Computed values

Crystal; Space group; Case; Method; Remark; Result
single Sc vacancy on Al3Sc(211) (L12 structure, Al/Sc termination); -; lowest-energy termination, no surface reconstruction; DFT (PBEsol); the same calculation in r2SCAN missed its lab check on pure metals' adatoms; "diffusion barrier E_m along [01-1] 2.04 eV; activation energy Q for [01-1] diffusion, formation plus migration, at exact stoichiometry and 300 °C 2.61 eV; hopping barrier along [01-1] measured from the deepest metastable state on the hop path 1.20 eV"
amorphous In-Zn oxide (In:Zn = 1:5); -; "O atom (bonded to 4 Zn; 2.54 Å from the defect) at interstitial H (charge -1; as H on metal; nearest metals Zn at 1.6 Å, Zn at 1.9 Å, Zn at 2.4 Å, Zn at 2.4 Å and Zn at 2.9 Å)"; DFT (r2SCAN); "such values missed their lab check; a learned potential made the glass; usually not the lowest form at this charge"; "C_Q(¹⁷O) 2.73 MHz; EFG asymmetry parameter η 0.57"
AlCl3 adsorbed on F-terminated Si(111), with one F on each top Si atom; -; molecular adsorption, coverage 0.87 nm⁻²; rev-vdW-DF2//r²SCAN+rVV10; "not checked against measurements; an idealized termination"; adsorption energy using one-half the total energy of free Al2Cl6 as the zero 0.17 eV
strontium-doped ZrO2 in the polar Pca2_1 phase, Sr on 3.12% of cation sites with compensating V_O on 1.56% of O sites; -; biaxially strained (+3%) (111) film, one Zr31SrO63 special quasi-random supercell, monodomain state, direction 1 the long axis and direction 3 the polar axis, with P measured from fluorite; r²SCAN+rVV10; not checked against measurements; "elastic modulus C11 227 GPa; elastic modulus C22 341 GPa; elastic modulus C33 354 GPa; elastic modulus C23 104 GPa; elastic modulus C13 61 GPa; elastic modulus C12 85 GPa"
LuPdSn; P-62m; r2SCAN structure; r²SCAN + Boltzmann transport with a constant mean free path; "this method missed its lab check; so anisotropic that a polycrystal's value can lie far from the mean"; "low-field Hall coefficient R_0 for H ∥ a at T = 295 K 1.17 ×10⁻¹⁰ m³/C; R_H (ordinary, B → 0, B ∥ c, T = 295 K, negative if electron-like) 24.0 ×10⁻¹⁰ m³/C; 295 K ordinary Hall coeff. (low field, avg. over directions, − for electrons, + for holes) 8.76 ×10⁻¹⁰ m³/C"
clean Al(111); -; "surface Al atom (bonded to 9 Al, and to Hf of the adsorbate; 0.1 Å below the adsorbate-free surface's top heavy atom; one of 3 alike) beside the adsorbed product of the step Hf(NMe2)4 → Hf(NMe2)3* + NMe2*, at a coverage of 0.91/nm²"; r²SCAN ΔSCF on r²SCAN+rVV10 geometries; "its lab check passed, but had no case like this; the product may have lower forms"; "Al 2p3/2 BE (vs. E_F, one-point calibration to experiment) 72.37 eV; Al 2p3/2 CLS relative to the substrate component -0.28 eV; Al 2p3/2 CLS in the initial-state approximation, relative to the substrate peak -0.27 eV; ΔBE_final(Al 2p3/2) vs. substrate peak -0.01 eV"
amorphous 1:1:2 indium-gallium-zinc oxide; -; "Zn atom (bonded to 4 O; 3.57 Å from the defect) at interstitial H (charge -1; as a hydroxyl; nearest metals Zn at 2.4 Å, Zn at 2.5 Å, In at 2.7 Å, Zn at 2.8 Å and Zn at 3.3 Å)"; LAK on r²SCAN geometries; "such values missed their lab check; a learned potential made the glass; metals trap two of the electrons, and in HSE06 such forms are almost never as stable as charge +1; includes a lasting rearrangement of the glass"; ⁶⁷Zn quadrupole coupling constant (C_Q) 18.1 MHz
Br-covered Ge(100) at 4.7 Br atoms/nm², starting from the clean p(2×2) buckled-dimer surface; -; reaction Br(g) → Br(surface), 1.28 nm² surface cell; r²SCAN+rVV10; this method missed its lab check on metals; integral reaction energy at this coverage, averaged from zero coverage -3.13 eV
wurtzite AlN containing 8.33 at.% gadolinium relative to total cations; -; film orientation (0001), -1% biaxial strain, single quasi-random Al44Gd4N48 supercell, mono-domain; DFT (PBEsol); the same calculation in r2SCAN+rVV10 missed its lab check; piezoelectric strain coefficient d33,f of a clamped thin film, normal to the film plane 4.54 pm/V
underdense amorphous InGaZnO4 of density 4.75 g/cm³; -; "Zn atom (with a share of the trapped electrons; neighbours O at 1.87 and 1.95 Å; nearest metal Ga at 2.51 Å; 1.34 Å from the defect) at an O vacancy (charge 0; the missing O was bonded to 2 Ga and 1 Zn; nearest metals Zn at 1.3 Å, Ga at 1.6 Å, Ga at 1.7 Å, Ga at 3.5 Å and In at 3.8 Å)"; LAK ΔSCF on r²SCAN geometries; "not checked against measurements; a learned potential made the glass"; Zn 2p core-level binding energy shift relative to the Zn average in the defect-free film 0.48 eV
beta-Si3N4; -; hydrogen interstitial complexed with the hydrogen interstitial (H_i–H_i), charge 0, atom: N with 3 Si at 1.73 to 1.74 Å, 2.5 Å from the defect; r²SCAN ΔSCF; such values missed their lab check; "N 1s binding energy shift with respect to the corresponding site in the pristine bulk -0.08 eV; N 1s BE shift referenced to the mean over N sites in the pristine host 0.02 eV; initial-state component of the nitrogen 1s XPS chemical shift, referenced to the same crystallographic site in the defect-free host -0.08 eV; final-state relaxation contribution to the N 1s BE shift from the perfect-lattice value at the same site 0.00 eV"
titanium-doped ZrO2 in the polar Pca2_1 phase, Ti on 6.25% of cation sites; -; biaxially strained (-1%) (111) film, one Zr30Ti2O64 special quasi-random supercell, monodomain state, direction 1 the long axis and direction 3 the polar axis, with P measured from fluorite; r²SCAN+rVV10; not checked against measurements; "elastic modulus C11 378 GPa; elastic modulus C22 384 GPa; elastic modulus C33 367 GPa; elastic modulus C23 122 GPa; elastic modulus C13 107 GPa; elastic modulus C12 147 GPa"